Computed values

Calculations on an F atom (in C4F4; bonded to C, and to Hf of the surface) of reacted hexafluorobutadiene (split into C4F4 (on Hf and O) and 2 × F (on Hf)) on clean (001) face of HfO₂ in the monoclinic phase (adsorption density 0.95 nm⁻²) with r²SCAN on r²SCAN+rVV10 geometries (remark: the surface is metastable, as it has a lower form; other products may be lower) yield a Bader charge of F (ground state) of -0.62 e, a Bader charge of F (with the core hole, counting its charge) of 0.03 e and an adsorbate's gain of Bader electrons with the core hole (which overstates the charge transfer) of 0.25.